Ga2NAs (P3m1, trigonal) by PBE => DOS within ~0.4 eV of EF 0.102 states/eV per atom